First-principles data

1. otherwise H-passivated Ge(001)-2×1 surface with Si as the topmost atomic layer, reaction Cl* + H* → HCl(g) (recombinative desorption) at the two atoms of one dimer (Si-Cl and Si-H), 2.56 nm² simulation cell: HSE06-D3(BJ)//r²SCAN+rVV10 with a ωB97M-V cluster correction (remark: r2SCAN+rVV10 missed its lab check on barriers; no saddle was found) activation barrier 3.10 eV
2. (0001) face of GaN with three quarters of its outermost gallium atoms bound to OH and the remainder to H2O, Si atom (in Cl5Si2; bonded to 3 Cl and Si) of the adsorbed product of the step O-H* + Si2Cl6 → O-Si(SiCl3)Cl2* + HCl (SiCl3 = trichlorosilyl), surface concentration Γ = 0.95 nm⁻²: HSE06 ΔSCF on r²SCAN+rVV10 geometries (remark: its lab check passed, but had no case like this; the slab has an unscreened polarization field; the surface is metastable, as it has a lower form; the slab's own field lowers the top's lines by roughly 0.2 eV against the substrate's; the product may have lower forms) core-level Si 2p3/2 binding energy (from the vacuum level of the adsorbate-free surface, calibrated to one measured line) 107.63 eV
3. reaction Rh(Me-amd)(CO)2* → Rh(Me-amd)(CO)* + CO* on Rh(111) precovered with 10.2 O per nm², 1.57 nm² cell, Me-amd: N,N'-dimethylacetamidinate: RPBE//rev-vdW-DF2 (remark: the top lies below the separated reactants or products) energy of the transition state relative to the gas-phase reactant 0.68 eV, energy of the transition state less that on the clean surface, both relative to the gas 1.26 eV
4. a bilayer of MoSSe (S-Mo-Se from the bottom) on MoSSe (Se-Mo-S from the bottom) sliding from AbA BcB to AbA CaC stacking, under a vertical pressure of 8 GPa, sites lettered from the bottom, anions in capitals: r²SCAN+rVV10 (remark: this method missed its lab check) width of a shear domain wall (Frenkel-Kontorova model) 2.08 nm
5. SiC (silicon carbide) (space group No. 216), interstitial N at the core of the 90° Shockley partial dislocation with Si core atoms, Burgers vector 1/6⟨112⟩, line along ⟨110⟩, glide plane (111), core structure: glide set, with the double-period reconstruction, one defect per 12.3 Å of line: HSE06 on r²SCAN geometries (remark: the same calculation in r2SCAN missed its lab check in Si; the core shifts or is rebuilt, so it depends on the defects' spacing) binding energy to the dislocation (positive if they attract, Fermi level 0.64 eV above the valence band) 3.72 eV, binding energy to the dislocation (positive if they attract, Fermi level 2.23 eV above the valence band) 3.45 eV
6. cleavage by F⁻ with NH4⁺ of the Si–O bond of Si(NH2)3–OSiH3, a silicon oxynitride cluster, in aqueous medium, associative mechanism, 3 additional explicit waters, preformed etchant complex at 1 mol/L: LC-ωPBE-D3(BJ)/SMD//B3LYP-D4 (remark: this method missed its lab check; probably overstates the barrier, as another protonated group would leave first) Gibbs energy barrier at 25 °C (largest rise from the reactants or any minimum reached first, even off the path) 66.7 kJ/mol, log10 of the Eyring rate per bond in s⁻¹ (25 °C, 1 mol/L of preassociated etchant) 1.1
7. second transition state in the aqueous oxidation of the Si-Si bond of SiH2(NH2)-SiH3 (a cluster model of silicon-rich nitride) by HO2⁻, 3 further explicit waters, etchant at 1 mol/L, multistep oxidation; at this point: Si-O forms and Si-O breaks: B3LYP-D4/C-PCM Si-Si distance (bond to the leaving group) 2.341 Å, magnitude of the imaginary frequency 58 cm-1, Si-O distance (forming bond) 2.986 Å, angle between the forming bond and the bond to the leaving group 49 degrees
8. (CH3)2NNH2(ads) → CH3N(CH2)NH2(ads) + H(ads) on Me-amd-precovered (2.5 nm⁻²) Ir(111), 1.61 nm² cell, Me-amd: N,N'-dimethylacetamidinate: harmonic transition-state theory on r²SCAN+rVV10//rev-vdW-DF2 (remark: the same calculation in rev-vdW-DF2 missed its lab check on clean surfaces' barriers; may be too fast, as any rise to the separated fragments isn't counted) log10 of the forward rate constant in s⁻¹ (200 °C) 6.2, log10 of the forward rate constant in s⁻¹ (300 °C) 7.3, log10 of the forward rate constant in s⁻¹ (400 °C) 8.1
9. aqueous [Ba(C2H6O7P2)(H2O)7], tricapped trigonal prismatic, singlet, ligand bound by 2 phosphoryl O, protonated at alcohol O and phosphoryl O ×2; ligand, in any protonation state: 1-hydroxyethane-1,1-diphosphonate: B3LYP-D4/C-PCM with no outer waters highest harmonic wavenumber 3849 cm-1
10. amorphous gallium zinc oxide with an atomic Ga:Zn ratio of 2:1, O atom (bonded to 3 Ga at 1.89 to 1.91 Å), non-defective cell, melt-quench realization 4: LAK on r²SCAN geometries (remark: such values missed their lab check; a learned potential made the glass) quadrupole coupling C_Q of ¹⁷O 4.58 MHz
11. gas-phase reaction MoH2Cp2 + Si(NH2)4 → MoH(NHSi(NH2)3)Cp2 + H2, second reactant: a molecular model of an amino group; surface modeled: silicon nitride: r²SCAN-D4//ωB97X-D3(BJ) (remark: not checked against measurements) activation enthalpy at 298 K (from separated reactants, singlet path) 266.3 kJ/mol
12. S at the coincidence-site interface joining Ru(0001) to TiN(001), Γ = 1/1.01 atoms/nm², 16:11 interface supercell, twisted by 4.3°, TiN lattice strained 3.1% and -0.2%: DFT (r2SCAN) (remark: not checked against measurements; an idealized interface, with no sites tried inside the TiN) free-surface segregation energy from a substitutional site in bulk Ru (negative if bound) (solute on the TiN fracture surface) -2.87 eV
13. dissociation of adsorbed HCOOH into COOH* and H* on Ru(0001) bearing 1.3 2,3-dimethyl-1,3-butadiene per nm², 1.59 nm² cell, dmbd: 2,3-dimethylbutadiene: RPBE//rev-vdW-DF2 (remark: any barrier to entering the layer is left out) energy of the transition state relative to the gas-phase reactant 0.49 eV
14. protolytic elimination of HF from SiF3I + HI to form SiF2I2 in the gas phase: ωB97X-D3(BJ) Si-I distance (new bond in the first product) 2.38 Å, Si-I Mayer bond order (new bond in the first product) 1.24, Hirshfeld charge on the Si in the first product 0.39 e, H-F distance (new bond in the second product) 0.93 Å, H-F Mayer bond order (new bond in the second product) 0.97
15. β-Si3N4(0001) with 6.0 NH2 and 6.0 NH per nm², band of the N-H stretch of hydrogen-bonded NH bonded to two Si (one mode per cell) at the reacting site after the step N-H* + SiPh(OMe)3 → N-SiPh(OMe)2* + MeOH, 1.5 nm² cell: r²SCAN+rVV10 (remark: the product may have lower forms) mean length of the stretching bonds 1.030 Å, Cartesian force constant between the bond's two atoms (along the bond) 34.6 eV/Å², hydrogen-bond length from H to N 1.94 Å
16. F interstitial in an amorphous In-Ga mixed oxide (In:Ga = 3:1 by moles of metal): DD-PBE0 (remark: a learned potential made the glass; not checked against measurements; a lower hop is often missed; one hop doesn't show how mobile it is) standard deviation over sites of the lowest single-hop barrier (charge -1, F moves to another place) 0.44 eV
17. amorphous InGaZnO_x (In/Ga/Zn molar ratio 1/4/1), In atom (bonded to 5 O; to 4 O without the defect; 1.85 Å from the defect) at an O vacancy (charge +2; the missing O was bonded to 1 In and 2 Ga; nearest metals In at 1.8 Å, Ga at 2.2 Å, Ga at 2.5 Å, In at 3.2 Å and Ga at 3.5 Å): DFT (r2SCAN) (remark: such values missed their lab check, which had only other elements; a learned potential made the glass; includes a lasting rearrangement of the glass; the sign means little, as η is near 1) quadrupole coupling C_Q of ¹¹⁵In 102 MHz, field-gradient asymmetry η 0.97
18. ZrO2(-111) (monoclinic, fluorinated, 18.0 F/nm²), recoil ejection of ZrF from the surface, ZrF (bridging ligands included) given a 17.5 eV kick normal to and out of the surface, 3 Zr-O, 3 Zr-F and 1 F-Zr bonds to the surface, Zr lying 2.30 Å below the top atom, 1.33 nm² lateral cell, 0 K, one MD run, desorbing fragment = kicked atoms with retained ligands, minus any that broke loose: r²SCAN molecular dynamics (remark: may be off, as the trajectory didn't conserve energy well) rise of the departing fragment (at 9.58 fs) 0.52 Å, rise of the departing fragment (at 20.17 fs) 1.05 Å, rise of the departing fragment (at 31.73 fs) 1.57 Å, rise of the departing fragment (at 43.32 fs) 2.05 Å, rise of the departing fragment (at 56.1 fs) 2.51 Å, rise of the departing fragment (at 73.77 fs) 3.04 Å
19. OH adsorbed at the bare (100) facet of TiC, molecularly adsorbed at 0.82 per nm²: vdW-DF2 (remark: the same calculation in r2SCAN+rVV10 missed its lab check; at best metastable, as a reacted form is lower in r2SCAN+rVV10) adsorption energy (negative if bound) -2.84 eV
20. anatase TiO2 with 1 Bi for Ti and 1 Ta for Ti in 16 formula units, lowest arrangement found, stress-free, space group P1: DD-PBE0 on r²SCAN+rVV10 geometries (remark: not checked against measurements) calculated band gap 2.35 eV
21. Pca21-phase Hf0.5Zr0.5O2 doped with 12.5% Gd and 6.25% Si (cation-site basis) and containing 3.12% compensating O vacancies (O-site basis), σ = 0, Hf13Zr13Gd4Si2O62 SQS (one configuration), monodomain, direction 1 = longest axis, direction 3 = +P defined from the fluorite structure: DFT (LDA) (remark: not checked against measurements; a more distorted form of the stress-free polar phase is lower) elastic constant C44 62 GPa, elastic constant C55 65 GPa, elastic constant C66 95 GPa
22. reaction AlI3* → AlI2* + I* on Al-terminated γ-TiAl(110) precovered with 3.7 CH3CH(CH3)O per nm², periodic surface cell of 1.37 square nanometres: RPBE//rev-vdW-DF2 (remark: the saddle has no imaginary mode on a rigid slab; the layer rearranges into a higher form than its reference, and a lower one may exist; the search may have missed a lower arrangement of the layer; the barrier may be too low, as DFT didn't follow the whole path; an earlier saddle may be higher; the clean surface's value is doubtful) energy of the transition state less that on the clean surface, both relative to the gas 3.37 eV
23. amorphous InGaZnO_x (In/Ga/Zn molar ratio 3/1/1), O atom (of a hydroxyl; neighbours Ga at 1.96 Å (which has 6 O), In at 2.14 Å (5 O); H at 0.981 Å; 0.98 Å from the defect) at an O vacancy holding two H (charge +2; as one H on metal and a hydroxyl; the missing O was bonded to 2 In and 1 Ga; nearest metals Ga at 1.7 Å, In at 2.3 Å, In at 2.9 Å, In at 3.3 Å and Zn at 3.4 Å): HSE06 ΔSCF on r²SCAN geometries (remark: a learned potential made the glass; includes a lasting rearrangement of the glass; without the cell's charged background, about 0.2 eV higher per unit of positive charge) core-level O 1s binding-energy shift (relative to its element's mean in the defect-free film) 1.63 eV
24. clean (001) face of TiSi2 in the C54 structure, C atom (bonded to N and 3 C) of intact adsorbed Ta(NtBu)(NEt2)3, surface concentration Γ = 0.64 nm⁻²: RPBE ΔSCF on r²SCAN+rVV10 geometries (remark: its lab check passed, but had no case like this; the thin slab distorts; the surface is metastable, as it has a lower form; partly dissociated, with a bond stretched by over 18%; at best metastable, as a reacted form is lower; a bond of the surface opens) core-level C 1s binding energy (from the Fermi level, calibrated to one measured line) 286.53 eV